Relaxed structures from a DFT study of P on C's site at the Si core of the basal 90° Shockley partial in SiC (P63mc)

They can include metastable forms and reference structures, such as a clean host or a free molecule. Learned potentials proposed many of the starting structures, and made any amorphous part.

The defect in the dipole's cell (C447PSi448, net moment 1 μB), relaxed in r2SCAN:
896
Lattice="19.5527 -20.1928 -1.5565 17.7566 20.1928 1.5522 0 0 12.3107" pbc="T T T"
Si 8.974 -2.387 -0.185
C 8.89 -5.505 -0.064
C 17.586 -17.96 -0.013
Si 19.377 -17.337 -0.007
C 19.459 -15.445 -0.01
Si 15.943 -14.791 -0.01
Si 21.246 -14.823 -0.012
C 15.973 -12.901 -0.011
C 21.287 -12.919 -0.013
Si 14.208 -12.274 -0.012
Si 19.515 -12.287 -0.011
Si 24.853 -12.314 -0.019
C 14.205 -10.4 -0.013
C 19.521 -10.394 -0.011
C 24.864 -10.402 -0.013
Si 12.429 -9.79 -0.014
Si 17.742 -9.765 -0.011
Si 23.081 -9.758 -0.012
Si 28.432 -9.774 -0.014
C 12.411 -7.916 -0.019
C 17.718 -7.872 -0.011
C 23.071 -7.846 -0.01
C 28.441 -7.845 -0.008
Si 8.883 -7.354 -0.036
Si 14.169 -7.283 -0.013
Si 19.486 -7.241 -0.01
Si 24.85 -7.205 -0.009
Si 30.243 -7.245 -0.005
C 14.128 -5.406 -0.009
C 19.431 -5.35 -0.008
C 24.818 -5.29 -0.004
C 30.275 -5.329 -0.002
Si 10.644 -4.888 -0.02
Si 5.411 -4.812 -0.022
Si 15.871 -4.748 -0.007
Si 21.193 -4.706 -0.009
Si 32.096 -4.701 -0.006
Si 26.601 -4.628 0.031
C 10.652 -3.057 -0.01
C 5.494 -2.926 -0.019
C 15.77 -2.857 0
C 21.074 -2.81 -0.009
C 32.22 -2.79 0.006
Si 13.985 -2.255 0.003
Si 3.796 -2.236 0.01
Si 19.255 -2.196 -0.005
Si 24.584 -2.109 0.032
C 13.781 -0.367 0.027
C 19.046 -0.311 -0.002
C 36.021 -0.301 -0.005
C 26.498 -2.686 0.116
C 4.059 -0.344 0.071
Si 5.935 0.244 0.123
Si 11.988 0.228 0.07
Si 30.518 -2.037 0.16
Si 27.15 0.552 0.378
Si 9.405 0.203 1.201
C 8.074 -3.028 1.362
Si 25.065 0.539 1.409
C 8.967 2.094 1.413
C 20.238 -17.978 1.533
C 22.123 -15.464 1.529
C 16.809 -15.428 1.527
Si 23.921 -14.851 1.522
Si 18.587 -14.807 1.527
C 13.327 -12.879 1.528
C 18.626 -12.91 1.527
C 23.955 -12.939 1.522
Si 16.859 -12.28 1.527
Si 22.18 -12.295 1.526
C 11.549 -10.409 1.526
C 16.86 -10.396 1.527
C 22.191 -10.393 1.527
C 27.539 -10.414 1.523
Si 9.773 -9.807 1.523
Si 15.084 -9.776 1.527
Si 20.407 -9.761 1.528
Si 25.759 -9.758 1.525
C 9.764 -7.943 1.511
C 15.061 -7.893 1.525
C 20.388 -7.861 1.529
C 25.761 -7.832 1.528
Si 11.529 -7.326 1.525
Si 16.822 -7.256 1.528
Si 22.162 -7.227 1.529
Si 27.548 -7.192 1.533
C 6.258 -5.456 1.515
C 11.508 -5.464 1.528
C 16.769 -5.371 1.531
C 22.111 -5.331 1.531
C 27.557 -5.262 1.543
Si 8.03 -4.877 1.457
Si 13.24 -4.787 1.529
Si 18.521 -4.726 1.532
Si 23.881 -4.677 1.536
Si 29.389 -4.664 1.541
C 2.895 -2.871 1.541
C 13.165 -2.897 1.541
C 18.405 -2.832 1.535
C 23.747 -2.782 1.549
Si 6.376 -2.358 1.525
Si 11.394 -2.312 1.525
Si 16.603 -2.216 1.541
Si 21.916 -2.172 1.539
Si 33.164 -2.169 1.549
C 21.678 -0.29 1.534
C 33.385 -0.278 1.51
Si 19.881 0.331 1.542
Si 35.18 0.343 1.528
Si 29.936 0.427 1.542
C 14.379 2.177 1.55
C 19.717 2.222 1.542
Si 5.183 2.796 1.543
Si 10.751 2.755 1.515
Si 16.149 2.821 1.545
Si 21.46 2.869 1.541
Si 31.862 2.904 1.543
C 5.25 4.697 1.536
C 10.688 4.658 1.53
C 16.066 4.711 1.542
C 21.392 4.752 1.546
C 31.924 4.786 1.544
Si 7.057 5.305 1.509
Si 12.468 5.312 1.539
Si 17.836 5.355 1.542
Si 28.426 5.459 1.546
C 7.079 7.227 1.527
C 12.444 7.223 1.54
C 17.797 7.25 1.543
C 23.117 7.286 1.547
C 28.426 7.323 1.542
Si 10.655 7.847 1.538
Si 16.013 7.868 1.543
Si 21.341 7.889 1.544
Si 26.651 7.916 1.548
C 10.659 9.765 1.542
C 16.008 9.763 1.543
C 21.329 9.766 1.542
C 26.644 9.777 1.538
Si 14.231 10.397 1.543
Si 19.559 10.396 1.543
Si 24.868 10.383 1.54
C 14.254 12.306 1.546
C 19.573 12.287 1.544
C 24.866 12.251 1.534
Si 16.045 12.928 1.546
Si 21.349 12.899 1.542
C 16.101 14.823 1.548
C 21.392 14.781 1.543
Si 17.899 15.45 1.549
C 29.466 -2.76 1.572
Si 27.657 -2.078 1.612
C 11.154 -0.422 1.591
C 1.351 -0.315 1.551
C 16.386 -0.331 1.558
Si 3.158 0.305 1.568
Si 14.565 0.284 1.583
C 3.357 2.195 1.551
C 30.083 2.306 1.561
C 24.903 2.391 1.55
Si 26.657 2.997 1.603
C 26.663 4.85 1.573
Si 23.143 5.408 1.552
C 18.015 17.346 1.555
Si 16.273 17.999 1.553
C 28.162 -0.232 1.724
C 6.748 -0.523 1.758
C 8.279 -0.528 2.472
Si 8.809 -2.358 2.905
Si 8.883 -7.34 3.045
C 8.878 -5.48 3.019
Si 10.617 -4.832 3.049
Si 24.672 -2.115 3.046
C 24.4 -0.234 3.003
C 30.827 -0.244 3.02
Si 7.942 2.718 2.972
C 7.955 4.64 3.026
C 17.579 -17.961 3.065
Si 19.371 -17.338 3.068
C 19.456 -15.445 3.067
Si 15.952 -14.78 3.066
Si 21.244 -14.821 3.067
C 15.979 -12.895 3.067
C 21.285 -12.918 3.064
Si 14.21 -12.276 3.068
Si 19.513 -12.287 3.066
Si 24.856 -12.313 3.058
C 14.207 -10.403 3.066
C 19.52 -10.394 3.067
C 24.867 -10.399 3.064
Si 12.432 -9.795 3.064
Si 17.741 -9.766 3.067
Si 23.084 -9.756 3.065
Si 28.433 -9.765 3.063
C 12.417 -7.926 3.059
C 17.718 -7.873 3.067
C 23.075 -7.844 3.067
C 28.443 -7.832 3.072
Si 14.171 -7.284 3.063
Si 19.485 -7.241 3.068
Si 24.857 -7.199 3.068
Si 30.238 -7.214 3.077
C 14.13 -5.407 3.064
C 19.429 -5.352 3.071
C 24.83 -5.286 3.068
C 30.269 -5.296 3.085
Si 5.412 -4.818 3.064
Si 15.87 -4.747 3.07
Si 21.192 -4.707 3.071
Si 32.096 -4.7 3.076
Si 26.619 -4.617 3.076
C 5.501 -2.941 3.072
C 10.575 -2.938 3.055
C 15.765 -2.853 3.077
C 21.066 -2.815 3.075
C 32.194 -2.802 3.082
C 26.57 -2.684 3.078
Si 3.792 -2.246 3.08
Si 13.975 -2.248 3.085
Si 19.252 -2.198 3.076
Si 30.422 -2.106 3.1
C 13.695 -0.367 3.139
C 3.978 -0.349 3.11
C 19.037 -0.314 3.074
C 36.014 -0.299 3.078
Si 5.769 0.241 3.145
Si 0.515 0.326 3.096
Si 17.239 0.312 3.086
Si 22.543 0.364 3.051
Si 32.574 0.369 3.054
C 6.07 2.132 3.067
C 11.66 2.118 3.086
C 17.065 2.205 3.082
C 22.348 2.249 3.081
C 32.713 2.26 3.076
C 27.522 2.379 3.146
Si 2.491 2.832 3.092
Si 13.45 2.78 3.089
Si 18.819 2.845 3.079
Si 24.065 2.934 3.101
Si 34.491 2.877 3.077
Si 29.273 3.007 3.094
C 13.376 4.679 3.08
C 18.738 4.731 3.081
C 24.027 4.804 3.101
C 29.299 4.857 3.083
Si 9.758 5.275 3.065
Si 15.156 5.333 3.082
Si 20.497 5.376 3.083
Si 25.781 5.446 3.107
Si 31.072 5.441 3.082
C 9.758 7.204 3.075
C 15.123 7.236 3.082
C 20.462 7.264 3.082
C 25.769 7.312 3.091
Si 7.978 7.857 3.07
Si 13.334 7.855 3.081
Si 18.683 7.878 3.082
Si 23.994 7.905 3.086
Si 29.311 7.92 3.082
C 13.335 9.761 3.083
C 18.673 9.765 3.082
C 23.983 9.771 3.079
Si 11.557 10.405 3.085
Si 16.9 10.398 3.082
Si 22.212 10.391 3.08
C 11.576 12.326 3.093
C 16.921 12.296 3.084
C 22.218 12.271 3.08
Si 13.373 12.943 3.087
Si 18.703 12.918 3.084
Si 23.991 12.868 3.073
C 13.42 14.845 3.088
C 18.758 14.807 3.086
Si 20.544 15.428 3.084
Si 15.234 15.464 3.089
C 15.356 17.362 3.096
Si 18.921 17.982 3.095
Si 11.818 0.218 3.187
Si 27.878 0.57 3.442
Si 8.34 0.213 4.293
C 8.059 -3.008 4.496
Si 29.97 0.549 4.471
C 8.796 2.08 4.502
C 20.235 -17.975 4.606
Si 22.042 -17.356 4.611
C 22.122 -15.462 4.603
C 16.807 -15.431 4.606
Si 23.921 -14.85 4.596
Si 18.587 -14.807 4.607
C 13.324 -12.887 4.607
C 18.626 -12.91 4.606
C 23.955 -12.937 4.597
Si 16.859 -12.279 4.606
Si 22.18 -12.295 4.602
C 11.55 -10.41 4.603
C 16.86 -10.395 4.606
C 22.191 -10.393 4.604
C 27.539 -10.411 4.599
Si 9.773 -9.808 4.598
Si 15.084 -9.774 4.605
Si 20.408 -9.76 4.605
Si 25.76 -9.754 4.602
C 9.765 -7.945 4.583
C 15.06 -7.89 4.604
C 20.391 -7.858 4.606
C 25.761 -7.829 4.607
Si 11.527 -7.323 4.589
Si 16.821 -7.256 4.606
Si 22.167 -7.222 4.606
Si 27.545 -7.18 4.611
C 6.259 -5.463 4.597
C 11.506 -5.459 4.582
C 16.767 -5.371 4.608
C 22.122 -5.323 4.608
C 27.537 -5.244 4.624
Si 8.022 -4.868 4.556
Si 13.246 -4.799 4.603
Si 18.52 -4.726 4.609
Si 23.899 -4.667 4.606
Si 29.343 -4.611 4.608
C 2.901 -2.866 4.621
C 13.179 -2.919 4.613
C 18.401 -2.834 4.613
C 23.803 -2.764 4.599
C 29.34 -2.634 4.604
Si 11.414 -2.365 4.625
Si 6.379 -2.298 4.608
Si 16.603 -2.217 4.617
Si 21.939 -2.17 4.603
Si 33.145 -2.17 4.608
C 1.37 -0.316 4.641
C 16.398 -0.331 4.623
C 21.685 -0.291 4.581
C 33.371 -0.279 4.607
Si 14.59 0.286 4.64
Si 19.883 0.329 4.602
Si 35.171 0.344 4.619
Si 25.112 0.393 4.6
C 3.372 2.19 4.634
C 14.394 2.179 4.623
C 19.714 2.221 4.616
C 24.953 2.288 4.632
C 30.14 2.396 4.619
Si 10.681 2.682 4.598
Si 5.204 2.783 4.628
Si 16.157 2.824 4.621
Si 21.456 2.868 4.617
Si 31.893 2.943 4.618
C 10.655 4.617 4.61
C 5.258 4.688 4.615
C 16.07 4.713 4.619
C 21.39 4.753 4.621
C 26.661 4.835 4.649
C 31.941 4.812 4.619
Si 7.064 5.292 4.588
Si 12.451 5.292 4.616
Si 17.838 5.357 4.62
Si 23.138 5.419 4.627
Si 28.425 5.453 4.631
C 7.081 7.22 4.605
C 12.436 7.212 4.618
C 17.799 7.251 4.62
C 23.113 7.292 4.624
C 28.425 7.32 4.623
Si 10.652 7.848 4.615
Si 16.014 7.868 4.62
Si 21.339 7.891 4.622
Si 26.651 7.916 4.626
C 10.657 9.767 4.62
C 16.009 9.763 4.621
C 21.328 9.768 4.62
C 26.643 9.775 4.616
Si 14.232 10.4 4.621
Si 19.558 10.396 4.621
Si 24.869 10.386 4.617
C 14.256 12.307 4.624
C 19.573 12.286 4.622
C 24.867 12.255 4.611
Si 16.046 12.928 4.624
Si 21.348 12.898 4.62
C 16.103 14.822 4.627
C 21.392 14.778 4.621
Si 17.9 15.451 4.627
C 18.018 17.349 4.635
Si 16.274 17.999 4.635
Si 27.376 -2.059 4.673
C 6.596 -0.403 4.687
Si 3.186 0.3 4.666
Si 26.665 2.976 4.674
C 11.023 -0.535 4.835
C 26.891 -0.229 4.797
C 9.482 -0.556 5.513
Si 8.974 -2.387 5.97
C 17.586 -17.96 6.14
Si 19.376 -17.337 6.147
C 19.459 -15.445 6.145
Si 15.943 -14.79 6.145
Si 21.246 -14.823 6.143
C 15.973 -12.901 6.144
C 21.287 -12.919 6.142
Si 14.208 -12.274 6.144
Si 19.514 -12.287 6.143
Si 24.854 -12.311 6.135
C 14.205 -10.4 6.143
C 19.521 -10.394 6.143
C 24.866 -10.398 6.14
Si 12.429 -9.79 6.141
Si 17.742 -9.765 6.144
Si 23.083 -9.755 6.142
Si 28.433 -9.765 6.139
C 12.41 -7.916 6.136
C 17.718 -7.872 6.144
C 23.075 -7.843 6.145
C 28.443 -7.833 6.146
Si 8.883 -7.354 6.12
Si 14.169 -7.283 6.143
Si 19.486 -7.241 6.145
Si 24.856 -7.198 6.146
Si 30.238 -7.214 6.135
C 8.89 -5.505 6.092
C 14.127 -5.406 6.146
C 19.431 -5.35 6.147
C 30.267 -5.295 6.132
Si 10.644 -4.888 6.136
Si 5.412 -4.812 6.134
Si 15.87 -4.748 6.148
Si 21.194 -4.706 6.145
Si 32.09 -4.691 6.141
C 10.652 -3.057 6.146
C 5.495 -2.926 6.136
C 21.073 -2.81 6.141
C 32.175 -2.781 6.136
Si 19.254 -2.197 6.148
Si 30.383 -2.101 6.098
C 24.227 -0.257 6.104
C 36.025 -0.302 6.147
C 30.646 -0.209 6.076
Si 22.481 0.354 6.129
Si 32.509 0.381 6.124
C 11.687 2.12 6.141
Si 7.952 2.721 6.09
C 7.958 4.643 6.125
Si 9.758 5.279 6.144
Si 7.978 7.86 6.146
C 24.827 -5.284 6.152
Si 26.616 -4.617 6.182
C 15.769 -2.857 6.156
C 26.563 -2.685 6.244
Si 13.984 -2.255 6.158
Si 3.797 -2.236 6.166
Si 24.633 -2.111 6.166
C 13.781 -0.367 6.182
C 4.06 -0.345 6.227
C 19.046 -0.312 6.151
Si 11.988 0.228 6.226
Si 0.509 0.327 6.166
Si 17.233 0.311 6.165
C 6.101 2.14 6.183
C 17.063 2.204 6.162
C 22.34 2.249 6.152
C 32.702 2.261 6.154
C 27.513 2.356 6.227
Si 13.462 2.793 6.153
Si 18.819 2.842 6.158
Si 24.06 2.937 6.154
Si 34.485 2.871 6.157
Si 29.268 2.96 6.171
C 13.381 4.686 6.155
C 18.738 4.73 6.159
C 24.026 4.805 6.159
C 29.291 4.828 6.167
Si 15.158 5.337 6.156
Si 20.497 5.374 6.16
Si 25.782 5.444 6.181
Si 31.064 5.427 6.159
C 9.759 7.207 6.152
C 15.124 7.238 6.158
C 20.462 7.263 6.16
C 25.769 7.311 6.167
Si 13.334 7.855 6.155
Si 18.683 7.878 6.16
Si 23.994 7.905 6.162
Si 29.311 7.92 6.16
C 13.335 9.761 6.158
C 18.673 9.765 6.16
C 23.984 9.771 6.157
Si 11.557 10.407 6.158
Si 16.901 10.397 6.16
Si 22.212 10.391 6.158
C 11.578 12.326 6.162
C 16.922 12.295 6.162
C 22.218 12.27 6.157
Si 13.374 12.944 6.163
Si 18.704 12.918 6.161
Si 23.992 12.866 6.152
C 13.424 14.845 6.167
C 18.759 14.808 6.164
Si 20.545 15.43 6.163
Si 15.234 15.466 6.166
C 15.348 17.364 6.169
Si 18.927 17.982 6.175
Si 5.935 0.244 6.278
Si 27.166 0.541 6.529
Si 9.404 0.203 7.356
C 8.074 -3.029 7.518
Si 8.03 -4.877 7.612
C 29.466 -2.76 7.648
Si 25.07 0.537 7.56
C 8.967 2.094 7.568
C 20.237 -17.977 7.688
C 22.123 -15.464 7.684
C 16.812 -15.425 7.682
Si 23.922 -14.851 7.677
Si 18.589 -14.806 7.682
C 13.327 -12.881 7.684
C 18.627 -12.909 7.682
C 23.956 -12.939 7.675
Si 16.859 -12.28 7.682
Si 22.18 -12.295 7.68
C 11.549 -10.41 7.681
C 16.86 -10.396 7.682
C 22.191 -10.393 7.681
C 27.539 -10.414 7.676
Si 9.773 -9.807 7.678
Si 15.084 -9.776 7.682
Si 20.407 -9.761 7.682
Si 25.759 -9.758 7.679
C 9.764 -7.943 7.666
C 15.061 -7.893 7.68
C 20.388 -7.861 7.684
C 25.761 -7.832 7.684
Si 11.529 -7.326 7.681
Si 16.822 -7.256 7.683
Si 22.163 -7.226 7.683
Si 27.548 -7.192 7.689
C 6.258 -5.457 7.671
C 11.508 -5.464 7.684
C 16.769 -5.371 7.686
C 22.112 -5.331 7.685
C 27.557 -5.262 7.703
Si 13.24 -4.787 7.684
Si 18.521 -4.726 7.686
Si 23.881 -4.677 7.685
Si 29.39 -4.664 7.679
C 2.896 -2.871 7.696
C 13.165 -2.897 7.696
C 18.405 -2.832 7.689
C 23.749 -2.782 7.679
Si 6.376 -2.358 7.681
Si 11.394 -2.312 7.681
Si 16.603 -2.216 7.696
Si 21.918 -2.172 7.682
Si 33.166 -2.168 7.66
C 11.153 -0.422 7.747
C 1.351 -0.315 7.706
C 16.386 -0.331 7.713
C 21.678 -0.29 7.682
C 33.383 -0.277 7.65
Si 3.158 0.305 7.724
Si 14.565 0.284 7.738
Si 19.881 0.331 7.693
Si 35.179 0.344 7.674
Si 29.929 0.431 7.665
C 3.357 2.195 7.706
C 14.379 2.177 7.705
C 19.717 2.222 7.696
C 30.084 2.308 7.706
C 24.905 2.389 7.707
Si 5.183 2.797 7.698
Si 10.751 2.755 7.67
Si 16.149 2.821 7.7
Si 21.46 2.869 7.693
Si 31.862 2.905 7.693
C 5.251 4.698 7.69
C 10.688 4.658 7.685
C 16.066 4.712 7.697
C 21.392 4.752 7.699
C 26.664 4.847 7.729
C 31.924 4.787 7.698
Si 7.057 5.306 7.663
Si 12.468 5.312 7.694
Si 17.835 5.355 7.697
Si 23.143 5.408 7.704
Si 28.426 5.458 7.704
C 7.079 7.228 7.681
C 12.444 7.223 7.695
C 17.798 7.25 7.698
C 23.117 7.286 7.701
C 28.426 7.323 7.699
Si 10.654 7.848 7.692
Si 16.013 7.868 7.698
Si 21.341 7.889 7.699
Si 26.651 7.916 7.703
C 10.658 9.766 7.695
C 16.009 9.763 7.699
C 21.329 9.766 7.697
C 26.644 9.777 7.693
Si 14.232 10.397 7.698
Si 19.559 10.396 7.698
Si 24.868 10.383 7.695
C 14.256 12.304 7.7
C 19.574 12.287 7.7
C 24.866 12.251 7.69
Si 16.046 12.927 7.7
Si 21.349 12.899 7.697
C 16.103 14.821 7.702
C 21.392 14.78 7.698
Si 17.9 15.449 7.703
C 18.02 17.345 7.708
Si 16.278 17.997 7.702
Si 27.655 -2.081 7.755
Si 26.659 2.992 7.759
C 6.748 -0.523 7.914
C 28.164 -0.237 7.895
C 8.278 -0.528 8.627
Si 30.557 -2.037 9.033
Si 8.809 -2.358 9.061
C 30.854 -0.203 9.138
Si 7.942 2.718 9.127
C 17.582 -17.959 9.221
Si 19.372 -17.337 9.223
C 19.457 -15.444 9.222
Si 15.952 -14.781 9.222
Si 21.244 -14.821 9.222
C 15.979 -12.895 9.223
C 21.286 -12.918 9.219
Si 14.21 -12.277 9.224
Si 19.514 -12.286 9.221
Si 24.855 -12.316 9.212
C 14.207 -10.403 9.222
C 19.52 -10.394 9.222
C 24.865 -10.403 9.216
Si 12.432 -9.795 9.219
Si 17.741 -9.766 9.222
Si 23.082 -9.759 9.22
Si 28.432 -9.773 9.217
C 12.417 -7.926 9.214
C 17.717 -7.873 9.222
C 23.071 -7.847 9.222
C 28.441 -7.844 9.226
Si 8.883 -7.34 9.2
Si 14.172 -7.284 9.218
Si 19.485 -7.242 9.223
Si 24.851 -7.206 9.222
Si 30.244 -7.245 9.217
C 8.879 -5.48 9.175
C 14.131 -5.407 9.219
C 19.429 -5.352 9.225
C 24.821 -5.293 9.224
C 30.278 -5.332 9.218
Si 5.412 -4.818 9.22
Si 10.617 -4.832 9.204
Si 15.87 -4.746 9.225
Si 21.191 -4.707 9.224
Si 32.101 -4.709 9.223
Si 26.604 -4.63 9.228
C 5.5 -2.941 9.228
C 10.575 -2.938 9.211
C 15.766 -2.853 9.233
C 21.068 -2.814 9.224
C 32.238 -2.807 9.21
C 26.509 -2.685 9.21
Si 3.791 -2.246 9.236
Si 13.976 -2.248 9.24
Si 19.252 -2.198 9.228
Si 24.628 -2.112 9.181
C 19.037 -0.314 9.227
C 36.01 -0.298 9.23
C 24.381 -0.229 9.154
Si 0.513 0.326 9.249
Si 17.239 0.312 9.24
Si 22.532 0.367 9.201
Si 32.596 0.39 9.196
C 6.07 2.132 9.222
C 11.66 2.118 9.241
C 17.065 2.205 9.237
C 22.343 2.252 9.235
C 32.721 2.272 9.228
Si 2.49 2.832 9.247
Si 13.45 2.78 9.244
Si 18.819 2.845 9.233
Si 34.497 2.883 9.232
Si 29.276 2.995 9.249
C 7.955 4.64 9.181
C 13.376 4.679 9.235
C 18.738 4.731 9.235
C 29.301 4.849 9.24
Si 9.758 5.275 9.22
Si 15.156 5.333 9.237
Si 20.497 5.376 9.237
Si 31.072 5.438 9.238
C 9.758 7.204 9.23
C 15.123 7.236 9.237
C 20.462 7.264 9.237
C 25.769 7.312 9.246
Si 7.978 7.857 9.223
Si 13.335 7.855 9.236
Si 18.683 7.878 9.237
Si 23.993 7.905 9.24
Si 29.311 7.92 9.238
C 13.335 9.761 9.237
C 18.673 9.765 9.237
C 23.983 9.771 9.235
Si 11.557 10.405 9.232
Si 16.9 10.398 9.237
Si 22.212 10.391 9.236
C 11.576 12.325 9.231
C 16.921 12.296 9.24
C 22.218 12.27 9.235
Si 13.373 12.943 9.236
Si 18.703 12.918 9.239
Si 23.991 12.868 9.229
C 13.42 14.845 9.236
C 18.758 14.807 9.242
Si 20.544 15.428 9.24
Si 15.234 15.464 9.239
C 15.357 17.362 9.236
Si 18.921 17.982 9.249
C 13.695 -0.367 9.295
C 3.977 -0.349 9.265
Si 5.768 0.241 9.301
Si 11.818 0.218 9.342
C 27.523 2.373 9.306
Si 24.059 2.941 9.252
C 24.025 4.808 9.253
Si 25.781 5.446 9.261
Si 27.877 0.562 9.599
Si 8.34 0.213 10.449
Si 29.979 0.52 10.632
C 9.765 -7.945 10.739
Si 11.528 -7.323 10.744
C 11.506 -5.459 10.737
Si 8.022 -4.868 10.711
C 8.059 -3.008 10.651
C 21.679 -0.289 10.736
C 8.796 2.08 10.658
Si 7.064 5.291 10.742
C 20.235 -17.975 10.762
Si 22.041 -17.356 10.766
C 22.122 -15.462 10.759
C 16.81 -15.428 10.762
Si 23.92 -14.851 10.752
Si 18.589 -14.805 10.762
C 13.324 -12.889 10.762
C 18.627 -12.909 10.761
C 23.956 -12.939 10.752
Si 16.859 -12.279 10.762
Si 22.18 -12.296 10.758
C 11.55 -10.41 10.758
C 16.86 -10.395 10.761
C 22.19 -10.394 10.759
C 27.537 -10.416 10.754
Si 9.774 -9.809 10.753
Si 15.084 -9.774 10.76
Si 20.408 -9.761 10.761
Si 25.754 -9.766 10.758
C 15.061 -7.89 10.759
C 20.39 -7.859 10.762
C 25.748 -7.847 10.762
Si 16.821 -7.256 10.761
Si 22.164 -7.224 10.762
Si 27.526 -7.219 10.767
C 6.258 -5.463 10.752
C 16.768 -5.371 10.764
C 22.117 -5.325 10.763
C 27.507 -5.292 10.779
Si 13.246 -4.799 10.758
Si 29.335 -4.832 10.763
Si 18.521 -4.726 10.765
Si 23.891 -4.67 10.762
C 2.898 -2.865 10.776
C 13.18 -2.919 10.768
C 18.404 -2.833 10.768
C 23.788 -2.764 10.755
P 29.282 -2.576 10.751
Si 11.414 -2.365 10.781
Si 6.379 -2.298 10.764
Si 16.605 -2.217 10.772
Si 21.928 -2.169 10.758
Si 33.153 -2.158 10.763
Si 27.093 -1.984 10.833
C 6.595 -0.403 10.843
C 1.367 -0.316 10.796
C 16.399 -0.331 10.779
C 33.371 -0.27 10.761
Si 3.185 0.3 10.822
Si 14.591 0.286 10.795
Si 19.879 0.33 10.757
Si 35.174 0.347 10.774
Si 25.064 0.425 10.753
C 3.371 2.19 10.79
C 14.394 2.179 10.778
C 19.712 2.222 10.771
C 24.937 2.306 10.786
C 30.144 2.375 10.776
Si 10.681 2.682 10.753
Si 5.203 2.783 10.784
Si 16.157 2.824 10.776
Si 21.453 2.87 10.772
Si 31.896 2.939 10.775
Si 26.661 2.977 10.828
C 10.655 4.617 10.765
C 5.258 4.688 10.77
C 16.07 4.713 10.775
C 21.389 4.754 10.776
C 26.66 4.835 10.804
C 31.941 4.809 10.774
Si 12.451 5.292 10.771
Si 17.838 5.357 10.775
Si 23.137 5.42 10.782
Si 28.426 5.448 10.787
C 7.081 7.219 10.759
C 12.436 7.212 10.773
C 17.799 7.251 10.776
C 23.113 7.293 10.779
C 28.426 7.316 10.778
Si 10.653 7.847 10.769
Si 16.014 7.868 10.775
Si 21.338 7.892 10.777
Si 26.652 7.915 10.781
C 10.659 9.766 10.772
C 16.008 9.764 10.776
C 21.327 9.768 10.775
C 26.643 9.775 10.771
Si 14.232 10.399 10.775
Si 19.558 10.397 10.776
Si 24.869 10.385 10.772
C 14.254 12.309 10.777
C 19.572 12.286 10.777
C 24.867 12.255 10.767
Si 16.045 12.929 10.778
Si 21.348 12.898 10.775
C 16.101 14.825 10.781
C 21.391 14.779 10.776
Si 17.899 15.452 10.781
C 18.014 17.35 10.788
Si 16.269 18 10.783
C 26.826 -0.175 10.947
C 11.023 -0.535 10.991
C 9.482 -0.555 11.668
Si 7.952 2.721 12.245
C 24.211 -0.252 12.264
C 30.694 -0.177 12.27
Si 0.508 0.328 12.322
Si 17.233 0.311 12.321
Si 22.468 0.358 12.289
Si 32.535 0.398 12.293
C 6.101 2.14 12.338
C 11.687 2.12 12.297
C 17.063 2.204 12.318
C 22.334 2.251 12.308
C 32.711 2.27 12.313
Si 13.462 2.792 12.308
Si 18.819 2.842 12.314
Si 24.052 2.945 12.312
Si 34.491 2.876 12.313
Si 29.27 2.95 12.328
C 7.958 4.643 12.281
C 13.381 4.686 12.31
C 18.738 4.73 12.315
C 24.023 4.81 12.315
C 29.293 4.821 12.322
Si 9.759 5.279 12.299
Si 15.159 5.336 12.312
Si 20.497 5.374 12.316
Si 25.781 5.446 12.336
Si 31.064 5.424 12.315
C 9.76 7.207 12.307
C 15.124 7.238 12.313
C 20.462 7.263 12.316
C 25.768 7.311 12.322
Si 7.978 7.856 12.301
Si 13.335 7.853 12.311
Si 18.683 7.878 12.315
Si 23.993 7.905 12.318
Si 29.312 7.92 12.314
C 13.336 9.759 12.313
C 18.672 9.765 12.315
C 23.983 9.771 12.312
Si 11.558 10.401 12.313
Si 16.9 10.398 12.315
Si 22.212 10.391 12.313
C 11.579 12.318 12.317
C 16.92 12.297 12.317
C 22.218 12.27 12.313
Si 13.373 12.941 12.318
Si 18.703 12.918 12.316
Si 23.992 12.866 12.308
C 13.423 14.848 12.322
C 18.758 14.809 12.319
Si 20.544 15.431 12.318
Si 15.235 15.468 12.321
C 15.348 17.367 12.324
Si 18.923 17.983 12.33
C 27.51 2.358 12.381
